Calculated properties

r2SCAN+rVV10 predicts that a free-standing (110) film of 8 cation layers cut from monoclinic (P21/c) ZrO2 (at +3% biaxial strain, bare) (remark: not checked against measurements) has a longitudinal in-plane stress along the cell's 5.45 Å side in an equally strained bulk crystal (tension taken as positive) of 7.76 GPa, an in-plane stress perpendicular to the 5.45 Å cell edge in the bulk crystal at the same strain (tensile positive) of 10.73 GPa, an absolute in-plane shear stress of the equally strained bulk along the 5.45 Å lattice vector of 0.25 GPa, a surface stress σs parallel to the 5.45 Å side of the cell (+ tensile, − compressive) of -1.10 N/m, a surface stress f⊥ (perpendicular to the 5.45 Å cell edge, positive for tension) of 1.00 N/m and a magnitude of the surface shear stress along the 5.45 Å cell edge of 0.19 N/m.

r2SCAN + Boltzmann transport gives WRh3 (space group P63/mmc) (remark: this method missed its lab check) an electron mean free path λ along a at 295 K, from the ρλ product and the phonon-limited resistivity of 5.08 nm, an electron mean free path in the c direction at 295 K, as the ρλ product over the electron-phonon resistivity of 4.37 nm, a λe along a (current-weighted, T = 295 K) of 7.08 nm and a current-weighted electron MFP along c at 295 K of 5.88 nm.

HSE06 on r2SCAN geometries predicts that an O atom (bonded to 1 In, 1 Ga and 1 Zn; 2.80 Å from the defect) at an O vacancy holding two H (charge +2; as one H on metal and a hydroxyl; the missing O was bonded to 2 Ga and 1 Zn; nearest metals Ga at 1.8 Å, Zn at 1.9 Å, Ga at 2.4 Å, In at 2.8 Å and Zn at 3.6 Å) in amorphous InGaZnO4 (cooled at 270 K/ps) (remark: such values missed their lab check; a learned potential made the glass; includes a lasting rearrangement of the glass) has a ¹⁷O quadrupolar coupling constant C_Q of 5.23 MHz.

DFT (PBEsol) gives As substituting for Si at the coincidence interface of tetragonal MoSi2(110) with β-Si3N4(0001) (one solute atom per 0.53 nm², with Si3N4 strained 3.1% and 2.8% to fit a 3:1 surface-cell match at 29.9° rotation) (remark: not checked against measurements; an idealized interface, with no sites tried inside the Si3N4) a minimum segregation energy over all sites, relative to a substitutional site in bulk MoSi2 (negative if bound) of -0.92 eV.